First-principles data

ordered LaMn2Ge0.5Si0.5C (104) surface (Amm2, no. 38) / r2SCAN / surface energy: 1.49 J/m²